Crystal; Symmetry; System; Method; Calculated band gap Eg [eV]
Cd₃Zn₂Se₃Te₂; Cm, No. 8; -; DFT (PBEsol); 0.38
InGa₂Te₃; Cm, No. 8; 2D sheet, 2-layer stack; HSEsol+SOC; 1.74